First-principles data

| Compound | Case | Functional | Shortest distance from the molecule's Hf to the surface's Ru [Å] | Shortest distance from the molecule's Cl to the surface's Ru [Å] | Maximum fractional increase in the molecule's Hf-Cl bond length upon adsorption [%] | Bader charge of the adsorbate [e] |
|---|---|---|---|---|---|---|
| bare Ru(0001) | HfCl4 adsorbed, 1.01 nm² cell | r2SCAN+rVV10 | 2.54 | 2.45 | 10 | -0.32 |